With HSE06, we obtain for orthorhombic Hf4PtZn (space group Cmmm) a calculated band gap of 0.00 eV.